Relaxed structures from a DFT study of a Ga vacancy near the interface of Si3N4 on the polar faces of Al0.25Ga0.75N

They can include metastable forms and reference structures, such as a clean host or a free molecule. Learned potentials proposed many of the starting structures, and made any amorphous part.

A periodic cell (Al20Ga54H21N146Si50, charge +3), relaxed in r2SCAN:
291
Lattice="11.4786 0 0 -0.4415 11.4701 0 -0.3003 -0.2072 23.7841" pbc="T T T"
H 7.258 10.311 0.029
N 10.193 1.195 0.482
N 0.037 6.622 0.553
N 9.174 4.396 0.687
N 6.992 1.971 0.81
N 3.833 2.709 0.837
N 0.749 3.512 0.843
N 6.09 5.019 0.773
N 2.126 8.89 0.828
N 10.556 9.67 0.833
N 4.305 11.078 0.779
N 8.305 7.361 0.945
N 5.246 8.035 0.911
N 1.633 0.412 0.955
N 3.103 5.791 0.968
N 7.463 10.415 1.014
Ga 8.748 2.481 1.232
Al 0.397 1.67 1.35
Ga 1.795 7.041 1.345
Ga 10.142 7.845 1.326
Al 9.243 10.966 1.3
Ga 6.53 0.267 1.424
Ga 3.36 0.888 1.424
Ga 5.683 3.18 1.387
Ga 2.574 4.079 1.449
Ga 10.95 4.855 1.387
Ga 7.832 5.552 1.435
Al 4.768 6.26 1.44
Al 0.841 10.18 1.393
Ga 6.981 8.63 1.538
Ga 3.901 9.327 1.477
N 9.221 10.922 3.24
N 0.342 1.731 3.281
N 8.792 2.486 3.271
N 10.961 4.815 3.315
N 10.099 7.825 3.337
N 0.86 10.061 3.315
N 6.527 0.184 3.388
N 3.49 0.938 3.379
N 5.656 3.3 3.359
N 2.57 4.033 3.406
N 7.822 5.519 3.376
N 4.827 6.314 3.372
N 1.741 7.096 3.365
N 3.893 9.308 3.41
N 6.942 8.604 3.466
Ga 1.686 0.432 3.902
Ga 6.992 1.997 3.915
Ga 9.2 4.252 3.937
Al 3.046 5.804 3.891
Ga -0.003 6.563 3.924
Ga 8.296 7.312 3.922
Ga 10.556 9.666 3.887
Ga 10.092 1.215 3.958
Ga 3.898 2.731 3.975
Ga 0.807 3.484 3.954
Al 6.076 5.03 3.957
Al 5.199 8.064 3.996
Al 2.138 8.844 3.978
Ga 7.457 10.427 3.969
Ga 4.335 11.128 4.022
N 2.995 5.815 5.838
N 1.684 0.438 5.875
N 6.984 1.938 5.905
N 3.886 2.727 5.93
N 0.767 3.508 5.925
N 9.249 4.259 5.909
N 6.098 5.016 5.852
N 8.317 7.327 5.938
N 5.18 8.108 5.887
N 2.166 8.823 5.875
N 10.548 9.624 5.901
N 10.088 1.157 5.954
N -0.023 6.518 5.954
N 7.436 10.437 5.96
N 4.36 11.111 5.987
Ga 10.119 7.827 6.138
Al 6.53 0.202 6.514
Ga 8.752 2.451 6.513
Ga 5.656 3.227 6.514
Ga 2.565 4.024 6.501
Al 10.974 4.749 6.497
Ga 7.86 5.497 6.455
Ga 4.767 6.294 6.484
Al 1.747 7.087 6.455
Ga 6.943 8.636 6.462
Al 3.877 9.354 6.512
Ga 3.433 0.942 6.558
Ga 0.388 1.696 6.552
Ga 0.865 10.127 6.595
Ga 9.228 10.84 6.586
N 6.504 0.217 8.429
N 10.98 4.752 8.408
N 7.812 5.498 8.407
N 1.767 7.091 8.36
N 6.891 8.627 8.422
N 3.915 9.317 8.409
N 3.399 1.01 8.536
N 0.398 1.663 8.544
N 8.756 2.455 8.471
N 5.62 3.257 8.484
N 2.598 3.995 8.482
N 4.838 6.291 8.461
N 0.926 10.194 8.471
N 9.217 10.794 8.685
Ga 9.191 4.27 9.038
Al 6.069 4.976 9.05
Al 5.149 8.074 9.011
Al 1.689 0.376 9.146
Ga 6.961 1.988 9.102
Al 3.887 2.74 9.095
Ga 0.867 3.44 9.15
Ga 3.068 5.779 9.089
Ga 0.227 6.353 9.074
Ga 7.967 7.249 9.059
Ga 2.103 8.906 9.097
Ga 7.279 10.399 9.121
Ga 4.251 11.128 9.054
Ga 10.103 1.234 9.167
N 9.822 9.705 9.376
N 9.957 9.742 10.631
N 9.181 4.337 10.948
N 6.115 4.995 10.942
N -0.02 6.66 10.899
N 8.302 7.359 10.875
N 5.211 8.062 10.893
N 3.885 2.786 10.998
N 2.949 5.851 11.031
N 4.201 11.053 11.011
N 1.63 0.431 11.108
N 10.036 1.344 11.09
N 7.016 1.992 11.074
N 0.804 3.492 11.145
N 2.198 8.816 11.094
N 7.291 10.433 11.053
Ga 10.062 7.876 11.472
Ga 6.364 0.214 11.624
Al 8.746 2.626 11.603
Ga 10.948 4.85 11.557
Ga 7.832 5.601 11.616
Ga 4.772 6.263 11.575
Ga 6.944 8.606 11.576
Al 3.975 9.249 11.606
Ga 3.461 1.029 11.714
Al 0.324 1.708 11.706
Ga 5.647 3.236 11.661
Al 1.687 7.097 11.694
Ga 2.594 4.071 11.811
Ga 8.914 11.171 11.762
Ga 1.37 10.25 12.037
H 3.552 1.107 13.281
H 0.218 1.496 13.271
N 8.929 2.998 13.394
N 10.8 5.258 13.447
N 10.014 7.912 13.369
N 6.984 8.311 13.432
N 6.063 0.069 13.453
N 8.108 5.835 13.492
N 5.03 6.12 13.455
N 1.403 7.2 13.539
N 4.087 8.699 13.552
N 5.573 3.161 13.74
N 2.956 4.312 13.661
N 9.006 0.022 13.777
H 6.548 3.415 13.944
H -0.007 4.602 13.899
N 1.661 9.868 13.877
Si 9.155 4.615 13.959
Si 8.421 7.491 13.982
H 4.289 9.631 13.954
Si -0.209 6.91 14.095
Si 5.509 7.625 14.06
Si 4.557 4.678 14.236
H 0.448 2.681 14.296
H 9.32 10.998 14.315
Si 2.433 8.334 14.351
Si 5.623 1.393 14.52
Si 6.943 11.218 14.498
Si 8.844 1.774 14.583
N 0.548 3.438 14.981
Si 2.175 3.929 15.131
N 7.281 1.417 15.165
Si 0.919 10.639 15.154
N 1.534 0.84 15.383
N 10.688 10.664 15.527
N 9.211 4.355 15.613
N 3.381 2.77 15.705
N 8.497 7.928 15.676
N 4.665 0.5 15.794
N 10.112 1.864 15.755
N -0.387 6.845 15.837
N 5.714 7.674 15.759
N 6.585 10.203 15.785
Si 10.629 3.486 16.034
N 4.711 4.868 15.955
N 2.832 8.052 16.015
Si -0.098 0.827 16.147
Si 3.029 1.215 16.162
H 9.049 5.132 16.243
N 1.951 5.291 16.238
Si 7.055 8.623 16.3
Si 9.809 7.623 16.75
Si 4.397 7.943 16.769
N 1.296 10.03 16.762
Si 5.274 10.887 16.805
Si 4.543 3.378 16.86
H 6.455 2.125 16.966
Si 0.499 5.788 16.998
Si 3.436 5.423 17.067
Si -0.362 10.217 17.164
N 4.253 9.591 17.389
N 11.085 4.24 17.466
Si 2.522 9.178 17.479
N 5.701 2.401 17.598
H 6.813 6.059 17.686
N 2.588 1.383 17.797
N 10.298 8.94 17.799
N -0.144 0.336 17.859
N 9.398 6.455 17.922
N 6.856 0.143 18.038
N 4.062 6.723 17.963
N 7.097 8.788 18.006
N 3.482 4.031 18.058
H 2.045 0.639 18.208
N 0.605 6.779 18.43
H 8.723 2.167 18.575
Si 7.93 6.007 18.644
Si 7.379 10.382 18.747
Si 2.669 2.757 18.808
Si 10.069 3.906 18.914
Si 5.914 1.296 19.027
N 9.657 2.227 18.973
N 8.362 4.446 19.196
Si 10.567 6.533 19.218
N 2.114 8.862 19.199
Si 10.364 0.703 19.283
N 8.984 10.691 19.364
Si 10.11 9.313 19.51
Si 6.507 8.139 19.576
Si 4.278 6.292 19.691
N 4.982 -0.053 19.815
N 1.296 3.042 19.834
Si 1.604 7.282 19.8
N 10.937 5.003 19.931
N 3.821 2.315 19.978
N 5.426 4.917 20.029
N 2.563 5.875 20.13
N 7.501 6.872 20.099
N 4.899 7.939 20.13
N 6.41 2.492 20.242
N 9.896 7.783 20.171
N 6.647 9.765 20.178
Si 7.114 4.066 20.297
N 2.145 0.331 20.363
Si 1.72 10.077 20.446
Si 1.129 4.67 20.477
N -0.025 9.9 20.46
Si 4.901 3.382 20.621
Si 3.777 0.754 20.653
Si 4.785 9.744 20.665
Si 1.13 1.605 20.913
N 10.99 0.945 21
H -0.384 10.714 20.976
Si 8.693 7.381 21.327
N 0.701 7.379 21.421
H 0.16 8.244 21.381
N 3.14 9.885 21.537
Si 7.264 10.099 21.78
N 8.368 0.289 22.015
N 7.348 4.335 22.041
N 0.774 4.836 22.193
N 9.545 6.036 22.226
N 8.207 8.749 22.194
H 7.557 0.843 22.313
N 4.075 0.95 22.334
N 4.507 3.656 22.277
N 5.535 10.154 22.27
Si 9.806 1.261 22.364
N 1.669 2.299 22.403
N 10.107 3.04 22.384
H 5.463 6.153 22.413
Si -0.167 6.246 22.496
Si 8.957 4.408 22.688
Si 5.764 4.759 22.796
Si 4.052 10.834 22.808
Si 3.423 2.418 22.897
Si 0.37 3.352 22.897
H 1.902 8.667 23.589
H 10.191 9.431 23.592
H 7.952 7.317 23.715
H 4.985 7.887 23.674

A periodic cell (Al20Ga54H21N146Si50, charge +2, net moment 1 μB), relaxed in r2SCAN:
291
Lattice="11.4786 0 0 -0.4415 11.4701 0 -0.3003 -0.2072 23.7841" pbc="T T T"
H 7.326 10.286 0.036
N 10.196 1.182 0.489
N 0.037 6.615 0.544
N 9.172 4.39 0.687
N 6.993 1.957 0.805
N 3.832 2.698 0.839
N 0.749 3.505 0.844
N 6.089 5.009 0.775
N 10.56 9.661 0.838
N 4.305 11.065 0.778
N 8.302 7.351 0.931
N 5.248 8.026 0.919
N 2.121 8.881 0.853
N 1.632 0.395 0.98
N 3.098 5.786 0.964
N 7.479 10.402 1.028
Ga 8.748 2.472 1.242
Ga 10.138 7.836 1.332
Al 9.257 10.948 1.337
Ga 6.539 0.25 1.424
Ga 3.363 0.876 1.433
Al 0.398 1.662 1.359
Ga 5.687 3.169 1.393
Ga 10.949 4.854 1.399
Ga 7.833 5.55 1.447
Al 4.764 6.251 1.448
Ga 1.785 7.028 1.37
Al 0.832 10.163 1.43
Ga 2.575 4.074 1.456
Ga 3.902 9.314 1.487
Ga 6.989 8.614 1.556
N 0.343 1.724 3.286
N 8.794 2.468 3.271
N 10.959 4.813 3.318
N 10.098 7.807 3.303
N 9.238 10.891 3.275
N 6.533 0.168 3.388
N 3.49 0.924 3.388
N 5.657 3.288 3.359
N 2.57 4.023 3.408
N 7.823 5.512 3.376
N 4.822 6.303 3.375
N 1.725 7.081 3.377
N 3.896 9.294 3.419
N 0.842 10.04 3.354
N 6.953 8.587 3.475
Ga 1.679 0.418 3.902
Ga 6.993 1.983 3.921
Ga 9.198 4.245 3.941
Al 3.036 5.798 3.906
Ga 10.096 1.196 3.967
Ga 3.898 2.723 3.98
Ga 0.8 3.486 3.957
Al 6.079 5.024 3.962
Ga -0.042 6.575 3.988
Ga 8.335 7.305 3.974
Al 5.212 8.05 4.007
Al 2.139 8.822 3.985
Ga 10.54 9.586 3.968
Ga 7.464 10.406 3.987
Ga 4.341 11.114 4.028
N 2.989 5.809 5.844
N 1.682 0.42 5.888
N 6.98 1.923 5.906
N 3.884 2.715 5.933
N 0.77 3.492 5.922
N 9.244 4.242 5.901
N 6.087 5.002 5.851
N 8.325 7.306 5.921
N 5.189 8.098 5.895
N 2.171 8.811 5.887
N 10.095 1.145 5.957
N -0.037 6.5 5.95
N 10.529 9.531 5.984
N 7.448 10.425 5.974
N 4.365 11.099 5.992
Al 6.542 0.186 6.524
Ga 8.751 2.445 6.505
Ga 5.657 3.223 6.52
Ga 2.561 4.019 6.505
Al 10.975 4.74 6.503
Ga 7.853 5.494 6.466
Ga 4.762 6.284 6.495
Al 1.715 7.062 6.464
Ga 6.972 8.604 6.479
Al 3.892 9.335 6.512
Ga 0.838 10.093 6.515
Ga 3.441 0.931 6.55
Ga 0.387 1.696 6.559
Ga 9.248 10.824 6.594
Ga 10.085 7.739 6.655
N 6.518 0.203 8.436
N 10.976 4.743 8.405
N 7.802 5.503 8.407
N 1.681 7.089 8.365
N 6.978 8.594 8.434
N 3.938 9.302 8.414
N 1.056 10.232 8.441
N 3.407 0.996 8.535
N 8.742 2.453 8.46
N 5.618 3.263 8.488
N 2.595 3.994 8.478
N 4.804 6.289 8.462
N 0.402 1.682 8.552
N 9.261 10.832 8.714
Ga -0.123 6.597 8.911
Ga 8.375 7.301 8.902
Ga 9.181 4.283 9.002
Al 6.085 5.011 9.037
Al 5.232 8.047 9.001
Ga 6.956 1.988 9.096
Al 3.888 2.757 9.091
Ga 0.84 3.511 9.136
Ga 2.995 5.799 9.075
Ga 2.164 8.819 9.103
Ga 7.315 10.373 9.117
Ga 4.276 11.119 9.058
Al 1.703 0.467 9.185
Ga 10.097 1.288 9.165
N 10.056 9.897 9.412
N 10.051 9.838 10.677
N 8.354 7.401 10.824
N 9.184 4.344 10.925
N 6.123 5.01 10.935
N -0.03 6.691 10.852
N 5.221 8.063 10.884
N 3.887 2.791 10.996
N 2.946 5.857 11.023
N 4.196 11.056 11.012
N 1.628 0.447 11.115
N 10.032 1.355 11.087
N 7.014 1.996 11.07
N 0.802 3.506 11.141
N 2.204 8.818 11.081
N 7.285 10.435 11.05
Ga 10.954 4.895 11.495
Ga 10.087 7.885 11.489
Ga 6.975 8.584 11.527
Ga 6.366 0.214 11.615
Al 8.743 2.645 11.587
Ga 5.655 3.255 11.643
Ga 7.855 5.647 11.551
Ga 4.771 6.266 11.553
Al 3.987 9.246 11.593
Ga 3.47 1.039 11.719
Al 0.314 1.734 11.705
Al 1.66 7.089 11.651
Ga 2.588 4.083 11.796
Ga 8.896 11.176 11.756
Ga 1.363 10.246 12.018
H 3.554 1.112 13.286
H 0.212 1.5 13.268
N 6.06 0.077 13.446
N 8.928 3.003 13.381
N 10.801 5.27 13.414
N 5.024 6.126 13.444
N 10.021 7.932 13.385
N 6.987 8.319 13.408
N 8.115 5.849 13.453
N 1.4 7.203 13.515
N 4.086 8.705 13.538
N 5.572 3.168 13.734
N 2.957 4.312 13.653
N 9 0.033 13.772
H -0.001 4.612 13.848
H 6.548 3.423 13.935
Si 9.158 4.628 13.922
H 4.287 9.638 13.939
N 1.655 9.871 13.862
Si 8.421 7.497 13.964
Si 5.515 7.631 14.036
Si -0.209 6.913 14.081
Si 4.556 4.685 14.222
H 0.444 2.689 14.277
Si 2.431 8.334 14.328
H 9.314 11.005 14.305
Si 5.622 1.402 14.508
Si 6.939 11.225 14.49
Si 8.839 1.782 14.57
N 0.548 3.441 14.968
Si 2.173 3.932 15.117
Si 0.914 10.64 15.141
N 7.278 1.424 15.159
N 1.531 0.84 15.377
N 10.683 10.67 15.518
N 9.213 4.37 15.581
N 10.107 1.871 15.745
N 3.376 2.77 15.7
N 5.711 7.68 15.741
N 8.491 7.924 15.668
N 4.664 0.503 15.787
N -0.386 6.844 15.828
N 6.585 10.207 15.778
N 4.707 4.869 15.946
Si 10.624 3.496 16.01
N 2.829 8.053 15.998
Si -0.103 0.832 16.138
Si 3.026 1.215 16.154
H 9.05 5.146 16.211
N 1.948 5.289 16.231
Si 7.052 8.623 16.287
Si 9.806 7.621 16.737
Si 4.394 7.943 16.75
Si 4.54 3.378 16.849
N 1.289 10.028 16.751
Si 5.27 10.888 16.793
H 6.45 2.124 16.958
Si 0.496 5.788 16.987
Si 3.434 5.422 17.057
Si -0.368 10.219 17.153
N 4.249 9.591 17.376
N 11.077 4.24 17.451
Si 2.517 9.175 17.464
N 5.698 2.402 17.591
H 6.811 6.058 17.676
N 2.588 1.381 17.791
N 10.294 8.94 17.788
N -0.148 0.337 17.851
N 9.396 6.455 17.914
N 6.851 0.143 18.032
N 4.06 6.724 17.951
N 7.092 8.789 17.997
N 3.48 4.03 18.051
H 2.046 0.637 18.204
N 0.602 6.776 18.422
H 8.723 2.162 18.564
Si 7.928 6.005 18.634
Si 7.374 10.381 18.738
Si 2.671 2.755 18.802
Si 10.065 3.904 18.9
Si 5.908 1.297 19.021
N 9.653 2.225 18.968
N 8.358 4.445 19.187
Si 10.565 6.53 19.21
N 2.111 8.859 19.188
Si 10.362 0.702 19.278
N 8.98 10.69 19.356
Si 10.107 9.31 19.499
Si 6.505 8.138 19.567
Si 4.275 6.291 19.68
N 4.979 -0.056 19.809
N 1.298 3.038 19.83
Si 1.601 7.279 19.792
N 10.935 4.998 19.919
N 3.824 2.31 19.971
N 5.422 4.915 20.022
N 2.56 5.873 20.121
N 7.5 6.871 20.088
N 4.897 7.937 20.12
N 6.409 2.492 20.236
N 9.894 7.78 20.162
N 6.644 9.764 20.17
Si 7.113 4.065 20.293
N 2.143 0.329 20.359
N -0.027 9.897 20.447
Si 1.718 10.073 20.437
Si 1.124 4.665 20.472
Si 4.899 3.38 20.619
Si 3.775 0.749 20.651
Si 4.782 9.742 20.659
Si 1.127 1.602 20.911
N 10.987 0.941 20.996
H -0.387 10.71 20.965
Si 8.693 7.376 21.321
N 0.698 7.372 21.413
H 0.155 8.235 21.375
N 3.136 9.881 21.529
Si 7.258 10.095 21.775
N 8.366 0.283 22.017
N 7.347 4.331 22.037
N 0.77 4.827 22.186
N 9.544 6.029 22.217
N 8.204 8.747 22.18
H 7.56 0.833 22.339
N 4.073 0.942 22.332
N 4.505 3.649 22.275
N 5.531 10.148 22.262
Si 9.805 1.252 22.374
N 1.667 2.291 22.402
N 10.107 3.031 22.386
H 5.467 6.144 22.412
Si -0.167 6.24 22.499
Si 8.956 4.402 22.692
Si 5.763 4.751 22.803
Si 4.05 10.825 22.809
Si 3.422 2.41 22.9
Si 0.369 3.346 22.9
H 1.886 8.662 23.614
H 10.205 9.438 23.597
H 7.941 7.301 23.703
H 4.988 7.878 23.682

A periodic cell (Al20Ga54H21N146Si50, charge +1), relaxed in r2SCAN:
291
Lattice="11.4786 0 0 -0.4415 11.4701 0 -0.3003 -0.2072 23.7841" pbc="T T T"
H 7.335 10.28 0.036
N 10.196 1.179 0.489
N 0.038 6.613 0.543
N 9.172 4.387 0.686
N 6.994 1.953 0.8
N 3.832 2.695 0.839
N 0.75 3.501 0.843
N 6.09 5.005 0.776
N 10.56 9.658 0.838
N 4.305 11.062 0.777
N 8.303 7.349 0.932
N 5.248 8.024 0.92
N 2.121 8.879 0.851
N 1.631 0.391 0.963
N 3.099 5.783 0.952
N 7.481 10.398 1.028
Ga 8.747 2.468 1.252
Ga 10.14 7.835 1.342
Al 9.259 10.943 1.348
Ga 6.54 0.246 1.431
Ga 3.358 0.872 1.44
Al 0.4 1.656 1.364
Ga 5.688 3.163 1.399
Ga 10.95 4.85 1.403
Ga 1.787 7.026 1.377
Al 0.832 10.162 1.435
Ga 2.577 4.074 1.46
Ga 7.835 5.548 1.453
Al 4.762 6.249 1.452
Ga 3.901 9.311 1.493
Ga 6.99 8.61 1.562
N 0.344 1.718 3.285
N 8.795 2.463 3.273
N 10.96 4.809 3.317
N 10.1 7.804 3.305
N 0.843 10.038 3.349
N 9.239 10.887 3.277
N 6.532 0.164 3.389
N 3.488 0.92 3.387
N 5.658 3.284 3.36
N 2.571 4.022 3.408
N 7.824 5.509 3.377
N 4.821 6.299 3.374
N 1.727 7.079 3.374
N 3.895 9.291 3.419
N 6.953 8.583 3.476
Ga 1.678 0.41 3.927
Ga 6.993 1.978 3.931
Ga 9.2 4.241 3.949
Al 3.035 5.797 3.917
Ga 10.099 1.188 3.979
Ga 3.897 2.718 3.988
Ga 0.801 3.479 3.965
Al 6.079 5.021 3.967
Ga -0.039 6.572 3.995
Ga 8.338 7.303 3.984
Al 5.211 8.048 4.013
Al 2.135 8.823 4
Ga 10.547 9.584 3.993
Ga 7.466 10.403 3.998
Ga 4.338 11.11 4.037
N 2.99 5.806 5.846
N 1.681 0.418 5.889
N 6.981 1.92 5.909
N 3.885 2.712 5.934
N 0.77 3.488 5.924
N 9.246 4.237 5.904
N 6.089 5 5.852
N -0.033 6.494 5.947
N 8.328 7.302 5.923
N 5.189 8.095 5.895
N 2.172 8.807 5.888
N 10.094 1.136 5.963
N 10.532 9.528 5.984
N 7.445 10.422 5.976
N 4.364 11.096 5.994
Al 6.539 0.181 6.529
Ga 8.755 2.438 6.517
Ga 5.656 3.22 6.527
Ga 2.561 4.016 6.513
Al 10.979 4.738 6.51
Ga 7.856 5.493 6.473
Ga 4.763 6.283 6.501
Al 1.717 7.066 6.473
Ga 6.972 8.599 6.486
Al 3.885 9.331 6.527
Ga 3.433 0.927 6.569
Ga 0.39 1.686 6.57
Ga 0.846 10.096 6.611
Ga 9.251 10.808 6.618
Ga 10.095 7.74 6.669
N 6.513 0.204 8.438
N 10.98 4.741 8.409
N 7.807 5.501 8.411
N 1.687 7.089 8.368
N 6.982 8.586 8.437
N 3.953 9.293 8.421
N 3.417 1.014 8.542
N 8.748 2.448 8.467
N 5.625 3.266 8.492
N 2.599 3.997 8.481
N 4.809 6.286 8.465
N 0.971 10.21 8.483
N 0.41 1.676 8.556
N 9.237 10.835 8.725
Ga -0.121 6.61 8.904
Ga 8.392 7.305 8.903
Ga 9.187 4.278 9.003
Al 6.09 5.013 9.039
Al 5.232 8.046 9.002
Ga 4.26 11.114 9.05
Al 1.702 0.396 9.149
Ga 6.96 1.985 9.096
Al 3.89 2.757 9.091
Ga 0.844 3.5 9.132
Ga 2.99 5.809 9.072
Ga 2.115 8.874 9.076
Ga 7.306 10.372 9.112
Ga 10.107 1.262 9.167
N 9.928 9.797 9.426
N 10.003 9.815 10.696
N 8.343 7.386 10.828
N 9.182 4.345 10.929
N 6.12 5.008 10.937
N -0.038 6.697 10.851
N 5.224 8.06 10.888
N 3.887 2.797 10.999
N 2.945 5.86 11.025
N 4.197 11.056 11.012
N 1.638 0.453 11.118
N 10.037 1.368 11.093
N 7.015 1.995 11.073
N 0.803 3.513 11.141
N 2.205 8.819 11.084
N 7.289 10.437 11.052
Ga 10.954 4.903 11.483
Ga 7.853 5.645 11.547
Ga 4.769 6.266 11.549
Ga 10.076 7.904 11.476
Ga 6.978 8.584 11.522
Ga 6.368 0.209 11.607
Al 8.747 2.646 11.585
Ga 5.655 3.253 11.637
Al 1.655 7.097 11.639
Al 3.981 9.243 11.577
Ga 3.469 1.039 11.708
Al 0.322 1.737 11.694
Ga 8.914 11.183 11.745
Ga 2.586 4.088 11.789
Ga 1.365 10.249 12.004
H 3.603 1.129 13.283
H 0.22 1.521 13.264
N 6.06 0.068 13.443
N 8.92 3.003 13.384
N 10.797 5.269 13.412
N 5.022 6.125 13.445
N 10.016 7.93 13.385
N 6.986 8.32 13.41
N 8.109 5.846 13.456
N 1.397 7.202 13.514
N 4.084 8.702 13.537
N 5.569 3.167 13.735
N 2.955 4.31 13.653
N 8.997 0.037 13.775
H -0.003 4.612 13.839
H 6.545 3.42 13.936
Si 9.155 4.627 13.918
H 4.287 9.638 13.931
N 1.654 9.872 13.862
Si 8.419 7.494 13.959
Si 5.513 7.631 14.03
Si -0.213 6.913 14.072
Si 4.555 4.683 14.218
H 0.439 2.691 14.27
Si 2.428 8.335 14.32
H 9.31 11.008 14.303
Si 5.61 1.396 14.492
Si 6.937 11.224 14.486
Si 8.831 1.779 14.567
N 0.546 3.437 14.97
Si 2.17 3.93 15.114
Si 0.912 10.638 15.138
N 7.267 1.423 15.157
N 1.527 0.837 15.379
N 10.68 10.668 15.52
N 9.211 4.371 15.581
N 10.1 1.87 15.748
N 3.37 2.768 15.702
N 5.709 7.678 15.74
N 8.489 7.922 15.668
N 4.658 0.499 15.785
N -0.387 6.843 15.827
N 6.584 10.207 15.778
N 4.705 4.865 15.946
Si 10.62 3.495 16.006
N 2.825 8.053 15.997
Si -0.107 0.832 16.134
Si 3.023 1.212 16.152
H 9.054 5.151 16.206
N 1.946 5.286 16.233
Si 7.049 8.621 16.283
Si 9.805 7.62 16.733
Si 4.391 7.941 16.745
Si 4.537 3.375 16.846
N 1.288 10.029 16.753
Si 5.267 10.887 16.788
H 6.439 2.114 16.947
Si 0.493 5.787 16.983
Si 3.433 5.419 17.055
Si -0.369 10.219 17.153
N 11.073 4.238 17.449
N 4.248 9.589 17.376
Si 2.516 9.172 17.459
N 5.695 2.398 17.589
H 6.81 6.057 17.675
N 2.587 1.378 17.792
N 10.293 8.939 17.788
N -0.152 0.337 17.851
N 9.395 6.456 17.914
N 4.058 6.722 17.949
N 6.85 0.141 18.031
N 7.091 8.786 17.995
N 3.48 4.028 18.052
H 2.042 0.635 18.202
N 0.6 6.774 18.421
H 8.729 2.159 18.545
Si 7.927 6.005 18.632
Si 7.372 10.379 18.736
Si 2.669 2.753 18.801
Si 10.063 3.903 18.897
Si 5.908 1.295 19.017
N 9.65 2.224 18.97
N 8.355 4.444 19.185
Si 10.564 6.528 19.208
N 2.11 8.857 19.186
Si 10.36 0.701 19.279
N 8.978 10.688 19.357
Si 10.106 9.308 19.497
Si 6.504 8.137 19.565
Si 4.274 6.289 19.677
N 4.977 -0.055 19.806
N 1.294 3.036 19.827
Si 1.599 7.277 19.791
N 10.932 4.996 19.918
N 3.819 2.311 19.974
N 5.42 4.914 20.02
N 2.559 5.871 20.12
N 7.498 6.869 20.087
N 4.896 7.935 20.119
N 6.406 2.491 20.233
N 9.893 7.778 20.162
N 6.642 9.764 20.168
Si 7.111 4.063 20.293
N 2.141 0.327 20.358
N -0.028 9.896 20.446
Si 1.718 10.071 20.435
Si 1.12 4.662 20.471
Si 4.897 3.38 20.618
Si 3.774 0.748 20.651
Si 4.78 9.742 20.657
Si 1.125 1.6 20.911
N 10.986 0.939 20.996
H -0.388 10.709 20.964
Si 8.692 7.374 21.321
N 0.697 7.369 21.411
H 0.154 8.232 21.374
N 3.136 9.88 21.526
Si 7.256 10.095 21.774
N 8.364 0.281 22.018
N 7.347 4.328 22.035
N 0.767 4.825 22.184
N 9.543 6.027 22.215
N 8.201 8.745 22.175
N 4.072 0.939 22.33
N 4.506 3.646 22.274
N 5.529 10.147 22.259
H 7.562 0.826 22.358
Si 9.805 1.248 22.382
N 1.668 2.292 22.399
N 10.107 3.028 22.386
H 5.467 6.138 22.411
Si -0.168 6.238 22.503
Si 8.955 4.398 22.694
Si 5.764 4.746 22.807
Si 4.048 10.823 22.811
Si 3.422 2.407 22.903
Si 0.369 3.343 22.903
H 1.886 8.659 23.613
H 10.206 9.436 23.598
H 7.943 7.297 23.705
H 4.989 7.876 23.683
